Calculated properties

At the DFT (r2SCAN) level, Zn2Cd2Se2TeS [P1] shows a min. optical phonon freq. at Γ (imag. as negative) of 51.32 cm-1. At the WC level, TiCoGe [P-62m] (+1.2% biaxial strain in the (0001) plane) shows a degree of spin polarisation around E_F of 13.49 % and a largest local spin magnetic moment μ_spin of 0.324 μ_B. At the DFT (r2SCAN) level, ZnAg6Al [P-6m2] (on the lattice of MgAg6Al) shows a near-Fermi-level density of states (DOS, window half-width ≈ 0.2 eV) of 0.312 states/eV per atom. At the MACE-MPA-0+D3(BJ) (machine-learned potential) level, ordered In0.75Ga0.25Se [R3m] (+0.8% uniaxial strain along [11-20]) shows an energy relative to the unstrained structure of 0.335 meV/atom and a uniaxial stress (tension positive) of 0.459 GPa. At the DFT (LDA) level, In3GaSb4Se4 [Cm] shows a formation enthalpy of -0.29 eV per atom. At the MACE-MPA-0 (machine-learned potential) level, In3AlAsP3 [Pmm2] shows a min. optical phonon freq. at Γ (imag. as negative) of 63.99 cm-1. According to MACE-MPA-0 (machine-learned potential), InCu5Sn2 [Amm2] has a formation enthalpy of 0.10 eV per atom. According to hybrid DFT (HSE06), Li2Mg2AlGaO6 [C2] (remark: without LO-TO splitting) has a highest optical phonon frequency at Γ of 635 cm-1.